[r2SCAN+rVV10] free-standing fluorite (Fm-3m) CeO₂(100) slab with 8 cation layers, bare (remark: the same calculation in HSE06 missed its lab check; the k-mesh can miss a band edge): ionisation energy (from the bulk band edge, mean of both faces) = 7.56 eV
[rev-vdW-DF2] the reaction Ru(PhEt)(chd)* → Ru(PhEt)* + chd* on Ru(10-15), PhEt: ethylbenzene, chd: 1,3-cyclohexadiene: Ru-C distance in the transition state (breaking bond) = 3.13 Å, magnitude of the transition state's imaginary frequency (rigid slab) = 67 cm-1, net Bader charge on the adsorbate in the transition state = -0.65 e, zero-point correction to the forward barrier = -0.03 eV
[r2SCAN+rVV10//rev-vdW-DF2] VAl₃ (vanadium trialuminide) (space group No. 139), (213)-oriented surface, outer planes as cut: Al/Al/Al/V at depths of 0.0/0.4/0.7/1.1 Å, axes: 3.8 × 3.8 × 8.3 Å (remark: not checked against measurements): work function = 4.55 eV
[HSE06 (relaxed in HSE06)] substitutional hydrogen on an oxygen site, H_O, in amorphous indium gallium zinc oxide (In:Ga:Zn = 4:1:1) (remark: a learned potential made the glass; not checked against measurements; in r2SCAN it would probably ionise first at some sites): standard deviation over sites of the lowest single-hop barrier (charge +1, from H on metal to a hydroxyl) = 0.27 eV, standard deviation over sites of the lowest single-hop barrier (charge +1, H moves among the metals) = 0.71 eV
[transition-state theory on ωB97M-V//r2SCAN+rVV10] amorphous HfO₂ with 6.7 OH/nm², reaction O-H* + SnCl4 → O-SnCl3* + HCl, 1.19 nm² cell, gas at 10 Pa (remark: r2SCAN+rVV10 missed its lab check on sticking probabilities; a lower path may exist; one patch of a glass that a learned potential made; the saddle may be that of another motion): log10 of the net rate per site in s⁻¹, ignoring competing reactions (150 °C) = -3.8, log10 of the net rate per site in s⁻¹, ignoring competing reactions (250 °C) = -0.5, log10 of the net rate per site in s⁻¹, ignoring competing reactions (350 °C) = 1.8, log10 of the net rate per site in s⁻¹, ignoring competing reactions (450 °C) = 3.3
[r2SCAN] H-substituted ZnO (P63mc, O-site dopant fraction 6.25%, dopant concentration 2.6×10²¹ cm⁻³), periodic array of neutral dopants, at the undoped r2SCAN lattice, site symmetry 3m, no spin-orbit coupling (remark: not checked against measurements; another form is close in energy, and other methods may prefer it): Fermi level above the conduction band edge (undoped host with as many electrons in rigid bands) = 1.769 eV, density of states at the Fermi level (undoped host with as many electrons in rigid bands) = 3.3e+21 per eV per cm³
[r2SCAN+rVV10] ZrO₂ with the monoclinic P21/c structure, Ba acceptors on 6.25% of the cation sublattice, O-site vacancies (3.12%) providing charge compensation, clamped to the polar phase's (001) plane at 0% biaxial strain, in its own lowest orientation, one quasi-random Zr30Ba2O62 cell (remark: not checked against measurements): mean static permittivity (at fixed strain) = 20.4, static permittivity normal to the film (at fixed strain, with its long axis along the film's normal and its twofold axis in the film's plane) = 17.5, mean optical permittivity = 4.87, lowest principal static permittivity (at fixed strain) = 16.9, middle principal static permittivity (at fixed strain) = 22.0, highest principal static permittivity (at fixed strain) = 22.2
[r2SCAN] H_i near the HfO₂/SiO₂/Si₀.₇₅Ge₀.₂₅(001) interface (Si₀.₇₅Ge₀.₂₅ strained to Si), 1.6 Å into the amorphous SiO2 from interface 4, the lower (001) face of Si0.75Ge0.25 against SiO2, bonded to 1 O at charge +1, bonded to 1 Si at charge -1, Fermi level at the VBM of Si0.75Ge0.25, against H2 molecules (remark: one site in one model; probably a metastable form; not checked against measurements): formation energy (charge -1) = 1.47 eV
[LAK ΔSCF on r2SCAN geometries] amorphous In-Ga-Zn-O (In:Ga:Zn = 1:3:6), O atom (neighbours Ga at 1.88 Å (which has 5 O), Zn at 2.00 Å (4 O), In at 2.11 Å (5 O); 2.81 Å from the defect) at interstitial H (charge -1; as H on metal; nearest metals Zn at 1.7 Å, In at 1.9 Å, Zn at 2.8 Å, Zn at 2.9 Å and Zn at 3.2 Å) (remark: not checked against measurements; a learned potential made the glass; usually not the lowest form at this charge; without the cell's charged background, about 0.2 eV higher per unit of positive charge): core-level O 1s binding-energy shift (relative to its element's mean in the defect-free film) = -0.70 eV
[vdW-DF2] HfCl₄/ZrN(100) adsorption system with a bare substrate, coverage 0.73 per nm², intact: shortest bond from adsorbate Hf to surface N = 2.10 Å
[RPBE ΔSCF on r2SCAN+rVV10 geometries] gaseous N,N'-di-tert-butylacetamidine (HtBu-amd), C atom (bonded to 2 N and C), isolated molecule: core-level C 1s binding energy (from the vacuum level, calibrated to one measured line) = 291.65 eV, core-level C 1s binding-energy shift (relative to C bonded to 4 H in gaseous CH4) = 0.81 eV
[r2SCAN] interstitial O in amorphous In-Ga-Zn-O with an In:Ga:Zn atomic ratio of 3:1:2, at a site where it rests at charge 0 as a peroxide ion, with O bonded to Zn at 2.16 Å, In at 2.21 Å, In at 2.40 Å, and O bonded to In at 2.12 Å, In at 2.25 Å, Fermi level at the conduction band minimum, against ½O2 (remark: a learned potential made the glass; not checked against measurements, and a related check on crystals missed; one site in one model): formation energy (charge 0) = 0.46 eV
[r2SCAN] ZnO (space group P63mc), Sb on O's site at the I1 stacking fault on (0001), charge -1: Bader charge of Sb (on the site nearest the fault plane) = -0.65 e, distance from Sb to its nearest atom (on the site nearest the fault plane) = 2.432 Å, Bader charge of Sb (far from the fault) = -0.66 e, distance from Sb to its nearest atom (far from the fault) = 2.433 Å
[PBEsol on rescaled r2SCAN geometries] intermetallic ScAl (space group No. 221), interstitial fluorine atom, most stable site, F next to 2 Al and 4 Sc, F taken from F2 gas (remark: not checked against measurements): solution energy (without zero-point energy) = -2.92 eV, solution energy (with zero-point energy from r2SCAN) = -2.92 eV
[r2SCAN+rVV10] CdTiO₃ in the hexagonal 4H structure, stress-free, space group Cc (remark: not checked against measurements; the 4H hexagonal cell's phonons weren't tested): shortest lattice constant = 5.393 Å, middle lattice constant = 5.404 Å, longest lattice constant = 9.429 Å, volume per formula unit = 59.45 Å³, largest displacement from an ideal site = 1.02 Å
[r2SCAN+rVV10] Li-Al co-doped wurtzite ZnO with 8.33% Li and 8.33% Al on the cation sites, stress-free, one quasi-random Zn40Li4Al4O48 cell, single domain (remark: not checked against measurements): piezoelectric constant e33 = 1.28 C/m², piezoelectric constant e31 = -0.68 C/m², piezoelectric constant e15 = -0.50 C/m², piezoelectric constant e31,f of a clamped film = -1.35 C/m²